Calculated properties

crystal; symmetry; method; quadrupole coupling size (Ru) [MHz]; highest NQR line (Ru) [MHz]
La8CoRuIr2; P2/m; DFT-r2SCAN; 58.6; 17.4